| Crystal | Case | Theory | Remark | 70 eV total electron ionisation (EI) cross-section [Å²] | 100 eV total electron ionisation (EI) cross-section [Å²] | 200 eV total electron ionisation (EI) cross-section [Å²] | 500 eV total electron ionisation (EI) cross-section [Å²] | 1000 eV total electron ionisation (EI) cross-section [Å²] |
|---|---|---|---|---|---|---|---|---|
| gaseous SiEt2 | name: diethylsilicon | binary-encounter-Bethe (BEB) theory on G0W0 levels//ωB97X-D3(BJ) | not checked against measurements | 16.4 | 15.6 | 11.9 | 6.76 | 4.05 |
| gaseous BCl2(NMe2) | name: dichloro(dimethylamino)borane | binary-encounter-Bethe (BEB) theory on G0W0 levels//ωB97X-D3(BJ) | not checked against measurements | 16.6 | 16.0 | 12.6 | 7.28 | 4.39 |
| gaseous NbF2Cl | name: chlorodifluoroniobium | binary-encounter-Bethe (BEB) theory on G0W0 levels//ωB97X-D3(BJ) | not checked against measurements | 10.3 | 10.3 | 8.62 | 5.30 | 3.28 |
| gaseous Ga(OiPr) | name: isopropoxogallium | binary-encounter-Bethe (BEB) theory on G0W0 levels//ωB97X-D3(BJ) | not checked against measurements | 13.8 | 13.5 | 11.1 | 6.79 | 4.23 |
| gaseous GaH2Et | name: ethyldihydridogallium | binary-encounter-Bethe (BEB) theory on G0W0 levels//ωB97X-D3(BJ) | not checked against measurements | 10.2 | 9.85 | 7.90 | 4.82 | 3.01 |
| gaseous Zr(NHMe)4 | name: tetrakis(methylamido)zirconium | binary-encounter-Bethe (BEB) theory on G0W0 levels//ωB97X-D3(BJ) | not checked against measurements | 29.4 | 28.5 | 22.5 | 13.2 | 7.96 |
| gaseous AuO | name: gold monoxide | binary-encounter-Bethe (BEB) theory on G0W0 levels//ωB97X-D3(BJ) | not checked against measurements | 8.20 | 8.18 | 6.85 | 4.23 | 2.62 |
| gaseous Si(OH)(OMe)2 | name: hydroxodimethoxosilicon | binary-encounter-Bethe (BEB) theory on G0W0 levels//ωB97X-D3(BJ) | not checked against measurements | 14.3 | 14.3 | 11.7 | 7.05 | 4.32 |
| gaseous SnCl2(NMe2) | name: dichloro(dimethylamido)tin | binary-encounter-Bethe (BEB) theory on G0W0 levels//ωB97X-D3(BJ) | not checked against measurements | 19.8 | 18.8 | 14.4 | 8.17 | 4.89 |
| gaseous Ir(OMe)2 | name: dimethoxoiridium | binary-encounter-Bethe (BEB) theory on G0W0 levels//ωB97X-D3(BJ) | not checked against measurements; a ground state's spin is unsure | 17.2 | 16.8 | 13.6 | 8.16 | 4.99 |
| gaseous S(NEtMe)2 | name: bis(ethylmethylamido)sulfur | binary-encounter-Bethe (BEB) theory on Hartree-Fock orbitals with an ωB97M-V threshold | not checked against measurements | 23.8 | 23.2 | 18.4 | 10.8 | 6.52 |
| gaseous S(OH)(OtBu) | name: (tert-butoxo)(hydroxo)sulfur | binary-encounter-Bethe (BEB) theory on G0W0 levels//ωB97X-D3(BJ) | not checked against measurements | 18.7 | 18.4 | 14.8 | 8.73 | 5.31 |